{"formula": "amorphous InGaZnO4", "case": "O atom (bonded to 1 Ga and 2 Zn; 3.77 Å from the defect) at an O vacancy (charge +2; the missing O was bonded to 2 In and 1 Zn; nearest metals In at 1.9 Å, In at 2.3 Å, Zn at 2.4 Å, Ga at 3.4 Å and Ga at 3.5 Å)", "xc": "HSE06 on r2SCAN geometries", "remark": "such values missed their lab check; a learned potential made the glass; includes a lasting rearrangement of the glass", "oxygen-17 quadrupolar coupling C_Q [MHz]": 4.89}